Computed values

* CrReO4 (space group C2/m): r2SCAN+U wavelength (dip in reflectance) 420 nm, reflectance (dip in reflectance) 26 %
* NiRuSi (space group Pnma): DFT (r2SCAN) electrons per atom (filled shells, Ni 3d) 8.9, band centre from the Fermi level (filled shells, Ni 3d) -2.40 eV, electrons per atom (filled shells, Ru 4d) 7.5, band centre from the Fermi level (filled shells, Ru 4d) -2.80 eV, electrons per atom (filled shells, Si 3p) 2.8, band centre from the Fermi level (filled shells, Si 3p) -4.72 eV
* LaIBrF (space group R3m): r2SCAN shifted to the HSE06 gap+SOC onset of direct absorption at 1 per μm 3.75 eV, theoretical onset above band gap 0.08 eV, onset of direct absorption at 10 per μm 4.36 eV, direct absorption at 589 nm 0.00 per μm, efficiency of an ideal solar cell 0.5 μm thick by direct absorption 0.4 %
* Zr6AgTe2 (space group P-62m): DFT (r2SCAN) interband ε2 (3 eV) 13, interband ε2 (5 eV) 8.2
* CsYVBr6 (space group P312): r2SCAN+U+rVV10 magnetisation 0.10 T
* BaAu2AlSn (space group P4/nmm): DFT (r2SCAN) energy of formation -0.65 eV/atom
* PtCu2Zn (space group Pmmn): DFT (r2SCAN) field gradient Vzz (Cu) 1.53 ×10²¹ V/m², field gradient's asymmetry (Cu) 0.59, quadrupole coupling size (Cu) 8.16 MHz, highest NQR line (Cu) 4.31 MHz, field gradient Vzz (Zn) -2.22 ×10²¹ V/m², field gradient's asymmetry (Zn) 0.76
* TlCuTe (space group P-6m2): hybrid DFT (HSE06) theoretical band gap 0.00 eV
* Er4NiGa12 (space group Im-3m): DFT (r2SCAN) volume 17.8 Å³/atom
* C9H14CdKN3O10 (space group P-1): r2SCAN+rVV10 electrons per atom (filled shells, O 2p) 4.8, band centre from the valence band top (filled shells, O 2p) -2.83 eV, electrons per atom (filled shells, N 2p) 3.8, band centre from the valence band top (filled shells, N 2p) -5.06 eV, electrons per atom (filled shells, H 1s) 0.6, band centre from the valence band top (filled shells, H 1s) -5.20 eV
* C16H21BrO (space group P21): r2SCAN+rVV10 shifted to the HSE06 gap refractive index at 589 nm (along b) 1.59, refractive index at 589 nm (along c) 1.74, refractive index at 589 nm (perpendicular to the bc plane) 1.84
* YZr3C2S2 (space group P3m1): DFT (r2SCAN) interband ε2 (0.5 eV) 41, interband ε2 (0.75 eV) 16, interband ε2 (1 eV) 18, interband ε2 (1.25 eV) 18, interband ε2 (1.5 eV) 13, interband ε2 (2 eV) 7.9
* Pd2Au6Bi (space group C2/m): DFT (r2SCAN) reflectance (450 nm) 55 %, reflectance (550 nm) 58 %, reflectance (633 nm) 63 %, reflectance (650 nm) 64 %
* La12Ni2Ir5 (space group C2/m): DFT (r2SCAN) energy of formation -0.56 eV/atom
* YPt7Ge2 (space group I4/mmm): DFT (r2SCAN) volume 16.8 Å³/atom
* SnSb6Te10 (space group R-3m): r2SCAN+rVV10 mean electron mass 0.35 m_e